At the r2SCAN+rVV10 level, SrSiO3 (strontium metasilicate) (Pbcm) shows a total magnetic moment per atom of 0.00 μ_B/atom.
According to r2SCAN, Hf2Zr2Cu3 intermetallic (P6/mmm) has a total magnetic moment per atom of 0.00 μ_B/atom.